Simulation summary

With r2SCAN, we obtain for Zr4CN (space group I41md, #109) a cell volume per atom of 16.7 Å3/atom.

Calculations on an Y3Cu2Ga(041) slab (space group Cmcm, #63) with r²SCAN+rVV10 yield a surface energy γ of 1.29 J/m^2.

Calculations on CaPb2O3 (space group Pnma, #62) with r2SCAN yield a cell volume per atom of 19.6 Å3/atom.

Calculations on a Zn4Al(01-12) slab (space group R-3m, #166) with r2SCAN yield a surface energy γ of 0.72 J/m^2.

With r2SCAN, we obtain for a Cl interstitial defect (Cl(i)) in palladosilicide (Pd2Si) (remark: with the framework broken) a binding energy E_b of one inserted Cl atom of -2.16 eV.

Calculations on NbWB2 (space group Amm2, #38) with r2SCAN yield a magnetization M of 0.00 μB per atom.

Calculations on FeCo4Al (space group P4/nmm, #129) (elements: metals) with r2SCAN yield a lowest antisite pair formation energy of -0.01 eV.

Calculations on ZrRh3B (space group Pm-3m, #221) with r²SCAN+rVV10 yield a cell volume per atom of 13.8 Å3/atom.

Calculations on half-Heusler MnPtSn (space group F-43m, #216) with r2SCAN yield a ρ_calc of 10.25 g/cc, an energy relative to competing phases of -17 meV atom⁻¹ and an E_coh of 4.61 eV per atom.

Calculations on Ca7MgZr8(BO3)16 (space group R-3, #148) (NSP calculation) with PBE0 yield a ρ_calc of 3.67 g/cc.

Calculations on BaSc2Te4 (space group Pnma, #62) with r²SCAN+rVV10 yield a formation energy from the elements of -1.66 eV per atom.

Calculations on LiFe47Ge16 (space group I4/mmm, #139) with r2SCAN yield an elastic shear modulus of 73 GPa and a Young's modulus of 190 GPa.

With r2SCAN, we obtain for ScNiAl (space group P-62m) a formation energy from the elements of -0.64 eV per atom.

With r2SCAN, we obtain for a neutral N vacancy (V(N)) in Ti3InN (space group Pm-3m, #221) (at the N-rich extreme) an E_form of 3.99 eV.

Calculations on a Sc interstitial defect (Sc(i)) in MgMo2O7 (space group P21/c, #14) with r²SCAN, against HSE06's band edges yield an energy separation between the deepest defect level and the nearest band edge of 2.35 eV.

Calculations on Zn at the Y position (Zn(Y)) in tetragonal YOF (space group P4/nmm, #129) with the study of a defect (r²SCAN, along one configuration coordinate) yield a full width at half-maximum (FWHM) of the defect-related PL band at room temperature of 0.73 eV and a Huang-Rhys factor of the defect of 16.5.